[MACE-MPA-0 (machine-learned potential)] TiNbO4 (I-4m2), +6.75% shear strain between [100] and [001]: strain energy Es = 6.993 meV/atom, shear stress τ = 2.791 GPa
[PET-OMat-S (machine-learned potential)] Pt7Sn (Fm-3m) (remark: without LO-TO splitting): highest Γ-point phonon frequency = 180 1/cm
[DFT (PBEsol)] Co3P (#82): E_form = -0.42 eV per atom
[r2SCAN-L] Hf2TiPd2Ni2Sb4 (#6), at 16 GPa: mean density of states in a window of roughly ±0.4 eV centred on EF = 0.365 states/eV per atom
[MACE-MPA-0+D3(BJ) (machine-learned potential)] trigonal Se, +4.5% uniaxial strain parallel to [11-20]: strain energy Es = 2.174 meV/atom, stress along the uniaxial loading direction (positive for tension) = 0.530 GPa
[r2SCAN meta-GGA] Cd2Sn2HgTe5 (#1): mean density of states in a window of roughly ±0.4 eV centred on EF = 0.268 states/eV per atom, ΔE vs. C2/m order = 0.505 meV/atom
[r2SCAN meta-GGA] Ti3NbCo4 (#166): calculated E_gap = 0.00 eV
[SevenNet-l3i5 (machine-learned potential)] Zr2Cr2CN3 (#44): K0 = 207 GPa
[r2SCAN meta-GGA] Ti3Pt3GeSi2 (#44): E_form = -1.04 eV per atom
[AM05] Au2Se (Pn-3m): harmonic average of the effective mass of holes over crystal directions = 0.725 mₑ, C11 = 53.01 GPa, C12 = 51.45 GPa, C44 = -4.53 GPa
[PET-OMat-S (machine-learned potential)] RuCo4Ga3 (#123): volume per atom = 12.1 A^3/atom
[r2SCAN meta-GGA] Hf3Fe4Al (R-3m): C33 = 307.5 GPa, C44 = 115.2 GPa, νH = 0.264, speed of sound (longitudinal, polycrystalline) = 5.331 km s⁻¹, S-wave velocity of the polycrystalline material = 3.018 km s⁻¹, Debye temperature from elastic wave velocities = 412.2 K